DFT results

SnGe in P-6m2, no. 187 (+1.5% axial strain along [0001] at fixed cross-section) was studied in HSE06 hybrid DFT, where its computed band gap equals 0.00 eV. AgAuSrSnCl6 in R3 was studied in AM05, where its computed band gap equals 2.45 eV. AlIn4As3Sb2 in R3m, no. 160 (+1.5% isotropic strain within the (0001) plane) was studied in GGA-PBEsol (remark: without LO-TO splitting), where its top optical phonon equals 302 cm⁻¹. RbKMgH4 in I4mm was studied in PBEsol+D4, where its elastic constant C33 equals 41.47 GPa, its elastic constant C44 equals 12.15 GPa, its Poisson's ratio (Hill average) equals 0.207, its longitudinal speed of sound in a polycrystal equals 4.472 km/s, its transverse speed of sound in a polycrystal equals 2.718 km/s and its elastic Debye temperature equals 356.5 K. Experiment gives BiY2O2 (I4/mmm) a band gap of 0 eV (a metal, no gap). Within mBEEF, BiY2O2 in I4/mmm, no. 139 is found to have a computed band gap of 0.00 eV. Within vdW-DF-cx, ScInN2 in R3m (remark: without LO-TO splitting) is found to have a top optical phonon of 581 cm⁻¹. CrNbN in P4/nmm, no. 129 (uniaxial strain ∥ [001]: -1%) was studied in r2SCAN meta-GGA, where its density of states within about 0.2 eV of the Fermi level equals 0.366 states/eV per atom, its energy relative to the unstrained cell equals 1.668 meV/atom and its uniaxial stress, positive in tension equals -4.858 GPa. Within DD-RSH-CAM+SOC, Au2SrSiSSe3 in P1, no. 1 is found to have a computed band gap of 2.16 eV. Within MACE-MPA-0 (machine-learned potential), CdLuPO in R-3m, no. 166 is found to have a volume of 17.8 Å³ per atom. Within r2SCAN meta-GGA, Cu3Ti3SiGe2 in P-62m, no. 189 is found to have a volume of 14.1 Å³ per atom. Sc6P3TeSe2 in C2/m (on the lattice of Sc6As3TeSe2) was studied in TM, where its density of states within about 0.4 eV of the Fermi level equals 0.423 states/eV per atom. Within rMGGAC, GeBiO2I in I4mm, no. 107 is found to have a hole mass (harmonic mean over directions) of 1.001 m_e and a median energy of the optical transitions of 5.876 eV. Within GGA-PBEsol, stannite CdCu2SiTe4 (+1% isotropic strain within the (110) plane) (remark: without LO-TO splitting) is found to have a top optical phonon of 344 cm⁻¹. Ga6PSb5 in Pmm2, no. 25 was studied in r2SCAN meta-GGA (remark: without LO-TO splitting), where its top optical phonon equals 338 cm⁻¹. Within r2SCAN meta-GGA, Pb5S3Se2 in R-3m, no. 166 (uniaxial strain ∥ [0001]: -1.5%) is found to have an energy relative to the unstrained cell of 0.984 meV/atom and a uniaxial stress, positive in tension of -0.755 GPa. K3H2F in Immm, no. 71 was studied in r2SCAN meta-GGA, where its volume equals 21.0 Å³ per atom. Within B3PW91, Al4NbEr in F-43m, no. 216 is found to have a volume of 17.6 Å³ per atom. Within mBJ, SnAuAgLi2S4 in I222, no. 23 is found to have a computed smallest direct gap of 1.796 eV. kesterite ZnAg2SiSe4 was studied in MS-PBEl, where its mean electron mass equals 0.12 electron masses. Bi2Sc3 in R-3m, no. 166 was studied in r2SCAN meta-GGA, where its volume equals 27.2 Å³ per atom. Within DFT-LDA, NbV3 in P4/mmm, no. 123 is found to have a volume of 13.7 Å³ per atom. Within r2SCAN meta-GGA, AlB3N4 in P-43m, no. 215 (uniaxial strain ∥ [111]: -3%) (remark: without LO-TO splitting) is found to have a top optical phonon of 1074 cm⁻¹. Within GW (G0W0@r²SCAN), CdSiCl6 in R-3, no. 148 is found to have a computed smallest direct gap of 4.772 eV. BaSr2S3 in Immm was studied in HSEsol, where its transverse speed of sound in a polycrystal equals 2.843 km/s and its elastic Debye temperature equals 307.7 K.